Computed values

* GaIn2Te2Se in No. 5, I_Se, substituted fraction x = 1/5: r2SCAN substitutional energy 0.21 eV
* Al3Pd2Ba in No. 191, Ni_Pd, substituted fraction x = 1/12: HISS DOS near E_F (about ±0.4 eV) 0.520 states/eV per atom
* cubic BaFeO3 in Pm-3m, Cs substituting for Ba, 1 in 8: PBEsol+DMFT largest long-lived d-shell local moment in the paramagnetic state 3.738 Bohr magnetons, largest equal-time local magnetic moment of any d shell 3.905 Bohr magnetons
* Ga6Pt4La in No. 187, Au_Pt (8-fold site), substituted fraction x = 1/12: PBEsol substitutional energy 0.84 eV